First-principles data

DFT (PBEsol) run on Pt2Te2SeS (Pm, No. 6) (remark: doubtful: it relaxed to a cell whose proportions differ from the given one's by over 8%; without LO-TO splitting) finished: maximum zone-center phonon frequency (no LO-TO splitting) = 262 cm-1
r2SCAN meta-GGA run on Cd2SnSiP4 (I-42m, No. 121) (remark: without LO-TO splitting) finished: maximum zone-center phonon frequency (no LO-TO splitting) = 473 cm-1